{"compound": "tetragonal Ni(VO)₂(PO₄)₂·4H₂O", "space_group": "I4/m", "method": "r2SCAN+U shifted to the HSE06 gap", "long-wavelength refractive index": 1.70, "ion-clamped dielectric constant": 2.89, "refractive index at a wavelength of 589 nm": 1.72, "Δn(λ → ∞)": 0.158, "birefringence at 589 nm": 0.167, "Abbe no.": 46}
{"compound": "monoclinic Cs₂KSe₄U", "space_group": "P2/m", "method": "r2SCAN+rVV10 shifted to the HSE06 gap", "long-wavelength refractive index": 2.24, "ion-clamped dielectric constant": 5.03, "refractive index at a wavelength of 589 nm": 2.47, "Δn(λ → ∞)": 0.255, "birefringence at 589 nm": 0.383, "absorption threshold for vertical transitions at α = 1 μm⁻¹ [eV]": 1.95}
{"compound": "triclinic Ca₂CoIrO₆", "space_group": "P1̄", "method": "r2SCAN+U shifted to the HSE06 gap", "long-wavelength refractive index": 2.82, "ion-clamped dielectric constant": 7.94, "refractive index at a wavelength of 589 nm": 2.66, "Δn(λ → ∞)": 0.240, "birefringence at 589 nm": 0.196, "absorption threshold for vertical transitions at α = 1 μm⁻¹ [eV]": 1.53}
{"compound": "Ba4B2ON4", "space_group": "Cmce", "method": "r2SCAN shifted to the HSE06 gap", "long-wavelength refractive index": 2.04, "ion-clamped dielectric constant": 4.16, "refractive index at a wavelength of 589 nm": 2.10, "Δn(λ → ∞)": 0.056, "birefringence at 589 nm": 0.062, "Abbe no.": 23}
{"compound": "monoclinic FeGe₂O₇Y", "space_group": "C2/m", "method": "r2SCAN+U shifted to the HSE06 gap", "long-wavelength refractive index": 1.88, "ion-clamped dielectric constant": 3.53, "refractive index at a wavelength of 589 nm": 1.92, "Δn(λ → ∞)": 0.050, "birefringence at 589 nm": 0.057, "Abbe no.": 31}
{"compound": "monoclinic O₁₂P₄V", "space_group": "C2/c", "method": "r2SCAN+U shifted to the HSE06 gap", "long-wavelength refractive index": 1.77, "ion-clamped dielectric constant": 3.15, "refractive index at a wavelength of 589 nm": 1.84, "Δn(λ → ∞)": 0.195, "birefringence at 589 nm": 0.276, "Abbe no.": 12}
{"compound": "tetragonal Br₄K₃Tl", "space_group": "I4/mmm", "method": "r2SCAN+rVV10 shifted to the HSE06 gap", "long-wavelength refractive index": 1.78, "ion-clamped dielectric constant": 3.18, "refractive index at a wavelength of 589 nm": 1.84, "Δn(λ → ∞)": 0.032, "birefringence at 589 nm": 0.046, "Abbe no.": 20}
{"compound": "monoclinic K₂Se₃Te", "space_group": "P2₁/c", "method": "r2SCAN+rVV10 shifted to the HSE06 gap", "long-wavelength refractive index": 2.22, "ion-clamped dielectric constant": 4.92, "refractive index at a wavelength of 589 nm": 2.44, "Δn(λ → ∞)": 0.187, "birefringence at 589 nm": 0.247, "absorption threshold for vertical transitions at α = 1 μm⁻¹ [eV]": 2.69}
{"compound": "monoclinic As₂Cl₃PSr₆", "space_group": "C2/m", "method": "r2SCAN+rVV10 shifted to the HSE06 gap", "long-wavelength refractive index": 2.30, "ion-clamped dielectric constant": 5.27, "refractive index at a wavelength of 589 nm": 2.69, "Δn(λ → ∞)": 0.018, "birefringence at 589 nm": 0.216, "absorption threshold for vertical transitions at α = 1 μm⁻¹ [eV]": 2.17}
{"compound": "monoclinic BaFSe", "space_group": "C2/m", "method": "r2SCAN+rVV10 shifted to the HSE06 gap", "long-wavelength refractive index": 2.02, "ion-clamped dielectric constant": 4.07, "refractive index at a wavelength of 589 nm": 2.08, "Δn(λ → ∞)": 0.232, "birefringence at 589 nm": 0.260, "Abbe no.": 20}
{"compound": "monoclinic NiO₇P₂Zn", "space_group": "P2₁/c", "method": "r2SCAN+U shifted to the HSE06 gap", "long-wavelength refractive index": 1.70, "ion-clamped dielectric constant": 2.89, "refractive index at a wavelength of 589 nm": 1.72, "Δn(λ → ∞)": 0.032, "birefringence at 589 nm": 0.033, "Abbe no.": 68}
{"compound": "monoclinic C₁₀H₁₀Br₄Cl₂CuN₂", "space_group": "C2/c", "method": "r2SCAN+rVV10 shifted to the HSE06 gap", "long-wavelength refractive index": 1.80, "ion-clamped dielectric constant": 3.24, "refractive index at a wavelength of 589 nm": 1.91, "Δn(λ → ∞)": 0.150, "birefringence at 589 nm": 0.134, "absorption threshold for vertical transitions at α = 1 μm⁻¹ [eV]": 2.25}
{"compound": "monoclinic O₁₁Ta₂W₂", "space_group": "C2", "method": "r2SCAN shifted to the HSE06 gap", "long-wavelength refractive index": 1.91, "ion-clamped dielectric constant": 3.66, "refractive index at a wavelength of 589 nm": 1.97, "Δn(λ → ∞)": 0.051, "birefringence at 589 nm": 0.058, "Abbe no.": 20}
{"compound": "rhombohedral Al₃B₄O₁₂Tl", "space_group": "R32", "method": "r2SCAN shifted to the HSE06 gap", "long-wavelength refractive index": 1.82, "ion-clamped dielectric constant": 3.33, "refractive index at a wavelength of 589 nm": 1.86, "Δn(λ → ∞)": 0.100, "birefringence at 589 nm": 0.115, "Abbe no.": 29}
{"compound": "cubic MgMnO₂", "space_group": "Fd3̄m", "method": "r2SCAN+U shifted to the HSE06 gap", "long-wavelength refractive index": 1.88, "ion-clamped dielectric constant": 3.55, "refractive index at a wavelength of 589 nm": 1.92, "Abbe no.": 38, "absorption threshold for vertical transitions at α = 1 μm⁻¹ [eV]": 4.49, "theoretical absorption onset relative to the band gap [eV]": 0.92}
{"compound": "monoclinic lithium tetrahydridoberyllate (Li₂BeH₄)", "space_group": "P2₁/c", "method": "r2SCAN shifted to the HSE06 gap", "long-wavelength refractive index": 1.73, "ion-clamped dielectric constant": 3.00, "refractive index at a wavelength of 589 nm": 1.77, "Δn(λ → ∞)": 0.018, "birefringence at 589 nm": 0.021, "Abbe no.": 30}
{"compound": "cubic At₆Fr₂KY", "space_group": "Fm3̄m", "method": "r2SCAN shifted to the HSE06 gap + SOC", "long-wavelength refractive index": 2.02, "ion-clamped dielectric constant": 4.09, "refractive index at a wavelength of 589 nm": 2.17, "Abbe no.": 7.6, "absorption threshold for vertical transitions at α = 1 μm⁻¹ [eV]": 2.90, "theoretical absorption onset relative to the band gap [eV]": 0.00}
{"compound": "LiBO2", "space_group": "I-42d", "method": "r2SCAN shifted to the HSE06 gap", "long-wavelength refractive index": 1.65, "ion-clamped dielectric constant": 2.72, "refractive index at a wavelength of 589 nm": 1.66, "Δn(λ → ∞)": 0.009, "birefringence at 589 nm": 0.010, "Abbe no.": 110}
{"compound": "orthorhombic zinc telluride (ZnTe)", "space_group": "Pmmn", "experiment": "ZnTe (F-43m): electronic permittivity = 7.28 (300 K); ZnTe (zincblende, F-43m): refractive index = 2.8 (at 1030 nm)", "method": "r2SCAN+rVV10 shifted to the HSE06 gap", "long-wavelength refractive index": 2.72, "ion-clamped dielectric constant": 7.40, "refractive index at a wavelength of 589 nm": 3.04, "Δn(λ → ∞)": 0.133, "birefringence at 589 nm": 0.201, "absorption threshold for vertical transitions at α = 1 μm⁻¹ [eV]": 2.48}
{"compound": "cubic BrSTa", "space_group": "F4̄3m", "method": "r2SCAN shifted to the HSE06 gap", "long-wavelength refractive index": 2.84, "ion-clamped dielectric constant": 8.09, "refractive index at a wavelength of 589 nm": 3.11, "absorption threshold for vertical transitions at α = 1 μm⁻¹ [eV]": 1.26, "theoretical absorption onset relative to the band gap [eV]": 0.45, "absorption threshold for vertical transitions at α = 10 μm⁻¹ [eV]": 1.60}
{"compound": "trigonal BiCl₆InMg", "space_group": "P3̄1c", "method": "r2SCAN shifted to the HSE06 gap + SOC", "long-wavelength refractive index": 2.00, "ion-clamped dielectric constant": 4.01, "refractive index at a wavelength of 589 nm": 2.13, "Δn(λ → ∞)": 0.026, "birefringence at 589 nm": 0.019, "absorption threshold for vertical transitions at α = 1 μm⁻¹ [eV]": 2.64}
{"compound": "Rb3NaBe2F8", "space_group": "P-3m1", "method": "r2SCAN shifted to the HSE06 gap", "long-wavelength refractive index": 1.40, "ion-clamped dielectric constant": 1.96, "refractive index at a wavelength of 589 nm": 1.40, "Δn(λ → ∞)": 0.002, "birefringence at 589 nm": 0.002, "Abbe no.": 120}
{"compound": "cubic CuFe₅O₈", "space_group": "F4̄3m", "method": "r2SCAN+U shifted to the HSE06 gap", "long-wavelength refractive index": 2.78, "ion-clamped dielectric constant": 7.75, "refractive index at a wavelength of 589 nm": 2.05, "absorption threshold for vertical transitions at α = 1 μm⁻¹ [eV]": 1.00, "theoretical absorption onset relative to the band gap [eV]": 0.22, "absorption threshold for vertical transitions at α = 10 μm⁻¹ [eV]": 1.46}
{"compound": "triclinic C₁₀H₉ClN₂O", "space_group": "P1̄", "method": "r2SCAN+rVV10 shifted to the HSE06 gap", "long-wavelength refractive index": 1.83, "ion-clamped dielectric constant": 3.34, "refractive index at a wavelength of 589 nm": 1.89, "Δn(λ → ∞)": 0.485, "birefringence at 589 nm": 0.563, "Abbe no.": 18}
{"compound": "monoclinic B₃Ca₅FO₉", "space_group": "Cm", "experiment": "size of the birefringence = 0.053 (single crystal, at 589 nm)", "method": "r2SCAN shifted to the HSE06 gap", "long-wavelength refractive index": 1.65, "ion-clamped dielectric constant": 2.71, "refractive index at a wavelength of 589 nm": 1.66, "Δn(λ → ∞)": 0.040, "birefringence at 589 nm": 0.042, "Abbe no.": 63}
{"compound": "orthorhombic CaO₈P₂U", "space_group": "Pnma", "method": "r2SCAN+U shifted to the HSE06 gap", "long-wavelength refractive index": 1.76, "ion-clamped dielectric constant": 3.10, "refractive index at a wavelength of 589 nm": 1.78, "Δn(λ → ∞)": 0.070, "birefringence at 589 nm": 0.073, "Abbe no.": 48}
{"compound": "monoclinic LZP (LiZr₂(PO₄)₃)", "space_group": "P2₁/c", "method": "r2SCAN shifted to the HSE06 gap", "long-wavelength refractive index": 1.67, "ion-clamped dielectric constant": 2.77, "refractive index at a wavelength of 589 nm": 1.68, "Δn(λ → ∞)": 0.004, "birefringence at 589 nm": 0.005, "Abbe no.": 49}
{"compound": "trigonal AsBaO₆V", "space_group": "P312", "method": "r2SCAN shifted to the HSE06 gap", "long-wavelength refractive index": 2.08, "ion-clamped dielectric constant": 4.35, "refractive index at a wavelength of 589 nm": 2.18, "Δn(λ → ∞)": 0.115, "birefringence at 589 nm": 0.138, "Abbe no.": 15}
{"compound": "rhombohedral NbO₆Pu", "space_group": "R3̄", "method": "r2SCAN shifted to the HSE06 gap", "long-wavelength refractive index": 2.68, "ion-clamped dielectric constant": 7.16, "refractive index at a wavelength of 589 nm": 3.07, "Δn(λ → ∞)": 0.040, "birefringence at 589 nm": 0.050, "absorption threshold for vertical transitions at α = 1 μm⁻¹ [eV]": 2.44}
{"compound": "monoclinic BaGe₃K₄O₉", "space_group": "C2", "method": "r2SCAN shifted to the HSE06 gap", "long-wavelength refractive index": 1.65, "ion-clamped dielectric constant": 2.72, "refractive index at a wavelength of 589 nm": 1.67, "Δn(λ → ∞)": 0.010, "birefringence at 589 nm": 0.010, "Abbe no.": 47}
{"compound": "monoclinic ClEuH₂O₂", "space_group": "P2₁/m", "method": "r2SCAN shifted to the HSE06 gap", "long-wavelength refractive index": 1.88, "ion-clamped dielectric constant": 3.52, "refractive index at a wavelength of 589 nm": 1.96, "Δn(λ → ∞)": 0.092, "birefringence at 589 nm": 0.144, "Abbe no.": 9.0}
{"compound": "HfTi2Ni4Sb4", "space_group": "I-42m", "method": "r2SCAN shifted to the HSE06 gap", "long-wavelength refractive index": 4.23, "ion-clamped dielectric constant": 17.9, "refractive index at a wavelength of 589 nm": 5.01, "Δn(λ → ∞)": 0.021, "birefringence at 589 nm": 0.307, "absorption threshold for vertical transitions at α = 1 μm⁻¹ [eV]": 1.47}